rigid-ion Morse (force field) gives Ca1 O6 Sn2 Zn1 (space group No. 146) (remark: without LO-TO splitting) a top zone-centre optical mode of 744 cm^-1.
PBE gives Co1 Fe1 Sc1 Ta1 (space group No. 99) a N(E) within ~0.2 eV of EF of 0.603 states/eV per atom, a Fermi velocity averaged over the Fermi surface of 2.938 10⁵ m/s, a degree of spin polarisation around EF of 59.20 % and a highest spin magnetic moment among all atomic sites of 0.811 Bohr magnetons.
PBEsol gives ordered Mg0.5Zn0.5SiO3 (space group No. 146) (uniaxial strain ∥ [11-20]: -3.6%) (remark: doubtful) a harmonic average of the effective mass of holes over crystal directions of 2.005 m₀.
r2SCAN predicts that Ta2NbC3 (space group P-6m2) has a mean atomic volume of 13 Å³/atom.
r2SCAN gives Sr2TiNbO6 (space group P4/mmm) (+3% biaxial strain in the (001) plane, other dimensions held) a lowest zone-center optical phonon frequency (negative if imaginary) of 58.84 cm^-1.
PBEsol predicts that AuCu3Ge4 (space group P2/m) has a mean atomic volume of 16 Å³/atom.
r2SCAN gives ordered Cd0.2Zn0.8S (space group No. 156) (-2% equibiaxial strain in (0001)) a me* of 0.25 m₀.
PBEsol gives rhodium ditelluride (space group No. 58) (uniaxial strain ∥ [010]: +0.5%) an E(ε) − E(0) of 0.195 meV atom⁻¹ and a σ (uniaxial, tension positive) of 0.612 GPa.